Calculated properties

According to r²SCAN, interstitial O at the Σ3 (111)[1-10] symmetric tilt grain boundary in bcc W (one O atom per 0.17 nm² of boundary, pulled along its normal at 0 K with the lateral lattice held, 30-site bicrystal 4.5 Å across at its narrowest with boundaries 14 Å apart, strain counted from the clean bicrystal's length, tension positive) (remark: not fully relaxed) has a σn at ε = 12% of 12.3 GPa.
At the r2SCAN molecular dynamics level, the recoil ejection of HfF from the surface of m-HfO2(-111) bearing 2.3 nm⁻² terminal and 2.3 nm⁻² bridging OH, then with F substituted for OH at 3.1 nm⁻² (collective outward surface-normal recoil of 20.18 eV on HfF with its co-shared ligands, 6 Hf-O and 1 F-Hf substrate bonds, Hf 2.01 Å below the highest atom, 1.31 nm² cell, 0 K, one trajectory, ejecta = kicked atoms and ligands that came along, less those that separated) (remark: may be off, as the trajectory didn't conserve energy well) shows an elevation gain of the departing fragment at 11.8 fs of 0.51 Å, an elevation gain of the departing fragment at 25.3 fs of 1.04 Å, an elevation gain of the departing fragment at 38.8 fs of 1.50 Å, an elevation gain of the departing fragment at 56.8 fs of 2.04 Å, an elevation gain of the departing fragment at 75.95 fs of 2.51 Å and an elevation gain of the departing fragment at 101.45 fs of 3.01 Å.
According to r2SCAN ΔSCF on HSE06 geometries, an Al atom (bonded to 1 O at 1.79 Å, 1 C at 1.99 Å and 2 Al at 2.57 to 2.59 Å; 1.2 Å from the defect's centre; 1.2 Å into the amorphous Al2O3 from the interface at the C face (000-1) of 4H-SiC) at an O vacancy (charge -1; spin moment 1 μB; 1.8 Å into the amorphous Al2O3 from the interface at the C face (000-1) of 4H-SiC) in a stack of Al2O3-covered 4H-SiC(0001) (remark: atoms' shifts narrowly missed their lab check; one small model of the interface; the mean of any spin-split line; the frozen core made Al's shifts 12% off in test molecules) has an Al 2p BE shift (reference: mean peak position inside the amorphous Al2O3, defect absent) of -2.75 eV.
At the HSE06 on r2SCAN geometries level, a Ga atom (bonded to 4 O at 1.78 to 1.89 Å) in a-Ga2O3 (pristine, quenched model 8) (remark: such values missed their lab check; a learned potential made the glass) shows a nuclear quadrupole coupling constant C_Q of ⁷¹Ga of -24.6 MHz.
According to rev-vdW-DF2, the band of the Hf-O stretch of OH bonded to Hf and Ta (mixed with the Ta-O stretch of OH bonded to Hf and Ta; one mode per cell) at the reacting site after the step Ta-O-H* + HfCl4 → Ta-O-HfCl3* + HCl (earlier: TaCl5 binds at O-H and loses Cl as HCl, then H2O replaces the grafted group's Cl with OH, releasing HCl (four times)) on α-cristobalite SiO2(101) surface with 4.9 single silanol groups per nm² (1.6 nm² per periodic cell) (remark: such values missed their lab check in r2SCAN+rVV10; the product may have lower forms) has a harmonic normal-mode frequency of 425 cm-1.
At the r2SCAN ΔSCF on r2SCAN+rVV10 geometries level, a C atom (bonded to H, 2 C and Hf) of intact adsorbed HfCp(NMe2)3 on bare Ir(111) (coverage 0.98 per nm²) (remark: its lab check passed, but had no case like this; partly dissociated, with a bond stretched by over 18%) shows a C 1s binding energy (referenced to the Fermi level, calibrated to one measured line) of 283.66 eV.
According to harmonic transition-state theory on RPBE//rev-vdW-DF2, SiCl4(ads) → SiCl3(ads) + Cl(ads) on Si-terminated CoSi2(111), CH2CHCH2-precovered at 6.3 nm⁻² (slab cell with a surface area of 1.12 nm²) (remark: the surface itself rearranges; the barrier may be too high, as the path starts above the reactants' lowest state; the layer rearranges into a higher form than its reference, and a lower one may exist; the search may have missed a lower arrangement of the layer; the barrier may be too low, as DFT didn't follow the whole path; may be too fast, as any rise to the separated fragments isn't counted; the reactant is unbound in this method, so this means little) has a base-10 logarithm of the forward reaction rate constant in s⁻¹ at 200 °C of -20.1, a base-10 logarithm of the forward reaction rate constant in s⁻¹ at 300 °C of -14.4 and a base-10 logarithm of the forward reaction rate constant in s⁻¹ at 400 °C of -10.3.
At the r²SCAN level, a freestanding (111) thin film (t = 1.24 nm) of copper (Fm-3m, no. 225) (slab of 6 atomic layers, ordered Cl adlayer (9 atoms/nm²) on the top surface, 300 K, transport along [10-1]) (remark: not checked against measurements; the adsorbed atoms are so close that they probably repel and overlap) shows a ballistic conductance divided by width (Gb/W) of 16.3 G₀/nm, a ballistic conductance per unit area of 1.02 ×10¹⁵ S/m², a ballistic conductance per unit area relative to bulk of 0.868, a CRTA conductivity divided by the bulk value at identical τ of 0.674 and a fraction of the adsorbate-free film's ballistic conductance along the same lattice direction of 0.844.
According to r2SCAN+rVV10, 4H-SiC(11-20) with 14.9 Br per nm² adsorbed onto the initially bare surface (1.07 nm² slab cell) (remark: a rebuilt layer, which a real surface needn't reach) has a broken back-bond count per simulation cell of 15.
According to RPBE-D3//r2SCAN+rVV10, CF3COOH on clean monoclinic ZrO2(-111) (coverage 0.75 per nm², reacted: split into C2O2F3 (on Zr) and H (on O), 1 O-H bond opened) (remark: not checked against measurements; other products may be lower) has a reactive adsorption energy relative to the gas-phase molecule (negative = exothermic) of -2.21 eV.
At the r²SCAN level, scandium trialuminide (Pm-3m, no. 221) (L1₂, (001) plane, [100] shear direction, other stresses zero) shows a minimum phonon frequency over q-points commensurate with a small supercell at a shear strain of 17.5% (excluding acoustic modes at Γ, imaginary given as negative) of 2.14 THz and a minimum phonon frequency over q-points commensurate with a small supercell at a shear strain of 21% (excluding acoustic modes at Γ, imaginary given as negative) of 1.32 THz.
At the HISS level, O vacancy in the vicinity of the a-In2O3/a-HfO2 interface (within a-HfO2, 4.1 Å beyond interface 1, first shell of 4 Hf) (remark: one site in one model; one charge is only metastable; the defect moves or rebonds away from this site; a lower structure may be missing; the same calculation in HSE06 missed its lab check) shows a (+2/0) charge transition level above the VBM of amorphous In2O3 of 4.90 eV.
According to r2SCAN+rVV10, an M-phase (P21/c) Hf0.5Zr0.5O2 (011) film with 8 layers of metal ions and vacuum on both sides (alternating Hf and Zr planes, 1 O per surface per 38 Å² cell replaced by 2 Cl each) (remark: not checked against measurements) has a mean QTAIM charge of the cations in cation plane 7 from the surface with the higher vacuum level of 2.65 e and a mean QTAIM charge of the cations in cation plane 8 from the surface with the higher vacuum level of 2.60 e.
At the r²SCAN level, a Zn atom (bonded to 4 O at 1.91 to 2.09 Å) in a-In-Zn-O (cation ratio In:Zn = 1:2) (pristine, quenched model 3) (remark: such values missed their lab check; a learned potential made the glass) shows a ⁶⁷Zn quadrupole coupling constant (C_Q) of 26.4 MHz and a quadrupolar asymmetry parameter ηQ of 0.59.
According to rev-vdW-DF2//r2SCAN+rVV10, SiMe4 adsorbed on bare GaN(10-10) (molecular adsorption, coverage 1.01 nm⁻²) (remark: not checked against measurements) has an E_ads (negative for stable adsorption) of -0.61 eV.
At the r2SCAN with HSE06 band edges level, a Cr interstitial defect (Cr_i) in GaAl3P4 (P-43m, no. 215) (chemically ordered alloy) (remark: a lower state may be missing; less sure for a partly filled d or f shell) shows a (+1/0) donor level above the valence band of 2.24 eV and a (+1/0) donor level below the conduction band of 0.06 eV.
At the HSEsol level, the Y–Mg complex (YAl–MgAl) in corundum (aluminum oxide) (most favourable atomic arrangement for each defect charge) (remark: the supercell may bias an open shell's anisotropy; not checked against measurements) shows a lowest eigenvalue of the elastic dipole tensor in charge state +1, with the Fermi level at the VBM (positive for lattice expansion) of 26.3 eV, a median eigenvalue of Pij for q = +1 and EF = Ev (positive = lattice expansion) of 29.3 eV and a largest eigenvalue of the defect force-dipole tensor at charge +1, with the Fermi level at the valence band edge (positive when the defect expands the lattice) of 35.4 eV.
At the DLPNO-CCSD(T)/CBS//B3LYP-D4 plus ωB97M-V/SMD solvation with no outer waters and a literature proton hydration energy level, the aqueous protolytic equilibrium [Pd(C2H8N2)(H2O)2]²⁺ ⇄ [Pd(C2H8N2)(OH)(H2O)]⁺ + H⁺ (ligand, in any protonation state: ethylenediamine) (remark: the same calculation in ωB97M-V/SMD missed its lab check; the method's mean absolute error on like measurements is 4.4 log units) shows an acidity constant pK_a at 25 °C of 4.1.
At the HSE06 level, the Si–Si complex (SiN–SiN) in beta-silicon nitride (charge +1, spin 1/2, on the N site with 3 Si at a mean 1.73 Å and the N site with 3 Si at a mean 1.73 Å, about C3 symmetry, nucleus: Si with 4 Si at 2.20 to 2.43 Å, part of the defect, 2.43 Å from the atom with the most spin) (remark: this charge is never the stable one; the isotropic part lacks core polarization) shows a ²⁹Si a_iso of -56.6 MHz and a ²⁹Si anisotropic HFCC A_aniso (A∥ = A_iso + 2A_aniso) of -42.7 MHz.
At the harmonic transition-state theory on optB88-vdW//rev-vdW-DF2 level, the reaction Hf(CpH)(NH2)Cl2* → Hf(CpH)Cl2* + NH2* on Hf/N-terminated HfN(100) (remark: the same calculation in rev-vdW-DF2 missed its lab check on barriers) shows a base-10 logarithm of the forward reaction rate constant in s⁻¹ at 200 °C of 5.0, a base-10 logarithm of the forward reaction rate constant in s⁻¹ at 300 °C of 6.4, a base-10 logarithm of the forward reaction rate constant in s⁻¹ at 400 °C of 7.4 and a log10 kb (s⁻¹ per site, unit coverages) at 300 °C of 10.2.
At the RPBE on r2SCAN geometries level, one impact of a neutral 25 eV H atom on bare Si(100), with buckled dimers (p(2×2)) (incident along the normal, on a line that passes 1.79 Å from Si at the top and 0.84 Å from Si 1.4 Å below the top, slab at 0 K) (remark: not checked against measurements; the pseudopotentials make the closest collision's repulsion too low; a longer run might end differently; one trajectory, not a mean; too near zero to tell its sign) shows a net energy change of the relaxed slab plus any departed species at rest, relative to the pristine slab and the free projectile of 0.40 eV.
At the rev-vdW-DF2 level, the reaction Al(EtCp)I* → Al(EtCp)* + I* on Al-terminated NiAl(100) (remark: this method puts whole depositions too far uphill; an adsorbate's ring lies on the surface, and has nearly left its metal) shows a reaction energy for separately adsorbed reactants and products of -0.33 eV.
According to r²SCAN, a Fe-for-Ti substitution (FeTi) in anatase (titanium dioxide) (net magnetization 4 μB (q = 0), 5 μB (q = -1)) (remark: the carrier changes its orbital on the way; the host also self-traps holes; from an extrapolated curve; such barriers missed their lab check, and real ones can be far lower) has a height of the crossing point above the initial-state minimum in the configuration coordinate diagram, hole capture at q = -1 of 0.00 eV.
At the DD-RSH-CAM level, Ag on Mo's site in 3R-MoS2 (R3m) shows a ZPL energy for electron capture by the 0 charge state of 0.92 eV, a Franck–Condon relaxation energy on electron trapping by the 0 charge state of 0.03 eV, an emission peak energy for radiative electron capture in charge state 0 of 0.89 eV and an emission FWHM at 300 K for electron capture in charge state 0 of 0.09 eV.